ordered CuBS₀.₅Te₀.₅Se (C2) / r²SCAN+D3(BJ) (remark: doubtful: it includes the strain energy of another functional's geometry) / mixing energy relative to Cu₂B₂SSe₃ and Cu₂B₂STe₃ in the C2 structure 16.04 meV per atom